When Ga2In3As3Sb2 (space group Imm2, No. 44) is calculated with GGA-PBEsol, the B_0 is 53 GPa.
When MgTi2C (space group R3m, No. 160) is calculated with PET-OMat-S (machine-learned potential), the B_0 is 90 GPa.
When SrTl2P2 (space group P6_3/mmc, No. 194) is calculated with r²SCAN, the B_0 is 47 GPa.
We ran GGA-PBEsol on ScNb2B4 (space group Immm, No. 71) and found that its B_0 is 249 GPa.